Calculated properties

- amorphous mixed oxide of indium, gallium and zinc in the atomic proportions 1:1:4, O atom (bonded to 2 In and 2 Zn; 3.69 Å from the defect) at interstitial H (charge +1; as a hydroxyl; nearest metals Zn at 2.4 Å, Ga at 2.4 Å, Zn at 2.6 Å, In at 2.7 Å and Ga at 3.3 Å): r2SCAN meta-GGA (remark: such values missed their lab check; a learned potential made the glass; includes a lasting rearrangement of the glass) ¹⁷O quadrupolar coupling constant C_Q -1.96 MHz, quadrupolar asymmetry parameter η$_{Q}$ 0.66
- excess nitrogen atom in a-Ru$_{72}$B$_{28}$, averaged over supercells, no ZPE correction: r2SCAN meta-GGA (remark: not checked against measurements; a most stable site has a host atom moved to another place, and a lower one may have been missed; an unconverged hop may be higher; for H in metallic glasses such barriers are mostly above the measured ones; a learned potential made the glass) diffusion barrier 1.68 eV
- bare Ni(111), ordered monolayer of the carboxylic acid C12H24O2 (R-COOH → RCOO* + ½ H2, R = undecyl), 5.5 molecules per nm², 2 per cell: optB88-vdW on rev-vdW-DF2 geometries (remark: this kind of calculation missed its lab check; such changes were mostly too negative; noisy by about 0.05 eV) change in work function after coating (Δφ) -1.44 eV
- β-Ga2O3 (C2/m), Zn on Ga's site next to interstitial H, charge +1, spin 1/2, on the Ga site with 4 O at a mean 1.84 Å, about C1 symmetry, nucleus: Zn with 4 O at 1.84 to 2.04 Å, part of the defect, 2.01 Å from the atom with the most spin: HSE06 hybrid DFT ⁶⁷Zn quadrupolar coupling constant C$_{Q}$ -37.2 MHz, electric field gradient asymmetry parameter 0.31, Voronoi atomic spin population ρ 0.004 electrons, s-projected spin magnetization within the atom's PAW sphere -0.003 electrons, p contribution to the site's PAW-sphere spin magnetisation -0.005 electrons, atomic d spin population ρ$_{d}$ (PAW sphere) 0.012 electrons